With HSE06 + spin-orbit coupling, we obtain for holes in ordered Mg0.25Zn0.75O (Cm, monoclinic) a maximum PF/τ at 300 K of 16 ×10¹⁰ W/(m K² s), a maximum PF/τ at 600 K of 41 ×10¹⁰ W/(m K² s) and a maximum PF/τ at 900 K of 60 ×10¹⁰ W/(m K² s).
With HSE06 + spin-orbit coupling, we obtain for holes in pyrochlore-type Sc2Si2O7 a maximum PF/τ at 300 K of 38 ×10¹⁰ W/(m K² s), a maximum PF/τ at 600 K of 61 ×10¹⁰ W/(m K² s) and a maximum PF/τ at 900 K of 70 ×10¹⁰ W/(m K² s).